Simulation summary

Crystal	Space group	Case	Functional	Remark	Result
α-Al2O3	R-3c	Ga on Al's site next to N on O's site, charge 0, spin 1/2, about C1 symmetry, nucleus: O with 4 Al at 1.87 to 2.03 Å, 2.69 Å from the atom with the most spin	DFT-HSE06	-	¹⁷O hyperfine coupling (A_xx + A_yy + A_zz)/3 -14.4 MHz; electron–nuclear dipolar coupling constant T for ¹⁷O (A∥ = A_iso + 2T) -7.14 MHz; ¹⁷O nuclear quadrupole coupling e²Qq/h 2.41 MHz; EFG asymmetry parameter η 0.53; spin density integrated over the atom's Voronoi cell 0.041 electrons; s contribution to the site's PAW-sphere spin magnetisation 0.002 electrons
monoclinic gallium oxide	-	Ti–F defect pair (Ti(Ga)–F(O)), charge +1, spin 1/2, on the O site with 3 Ga at a mean 1.91 Å and the Ga site with 6 O at a mean 2.00 Å, about C1 symmetry, nucleus: O with 2 Ga at 1.83 to 1.93 Å and 1 Ti at 1.99 Å, 1.99 Å from the atom with the most spin	DD-PBE0 on HSE06 geometries	-	¹⁷O hyperfine coupling (A_xx + A_yy + A_zz)/3 4.96 MHz; electron–nuclear dipolar coupling constant T for ¹⁷O (A∥ = A_iso + 2T) -2.48 MHz; ¹⁷O nuclear quadrupole coupling e²Qq/h -3.91 MHz; spin density integrated over the atom's Voronoi cell 0.020 electrons
monoclinic hafnium oxide	No. 14	vacancy–Sc defect pair (V(O)–Sc(Hf)), charge +2, spin 1/2, on the O site with 3 Hf at a mean 2.08 Å, about C1 symmetry, nucleus: O with 3 Hf at 2.04 to 2.19 Å, 2.56 Å from the atom with the most spin	r²SCAN on HSE06 geometries	in a test radical the isotropic part was over 25% off the all-electron value	¹⁷O hyperfine coupling (A_xx + A_yy + A_zz)/3 -24.1 MHz; electron–nuclear dipolar coupling constant T for ¹⁷O (A∥ = A_iso + 2T) -19.7 MHz
ordered Hf0.5Zr0.5O2	No. 7	Ti–F defect pair (Ti(Hf)–F(O)), polar orthorhombic phase, Hf and Zr in alternate (001) planes, charge 0, spin 1/2, on the O site with 2 Hf and 1 Zr at a mean 2.11 Å, about C1 symmetry, nucleus: O with 1 Ti at 2.08 Å, 2 Zr at 2.12 to 2.24 Å and 1 Hf at 2.22 Å, 2.08 Å from the atom with the most spin	PBEsol on HSE06 geometries	-	¹⁷O hyperfine coupling (A_xx + A_yy + A_zz)/3 2.47 MHz; electron–nuclear dipolar coupling constant T for ¹⁷O (A∥ = A_iso + 2T) -1.49 MHz; ¹⁷O nuclear quadrupole coupling e²Qq/h -1.12 MHz; spin density integrated over the atom's Voronoi cell 0.004 electrons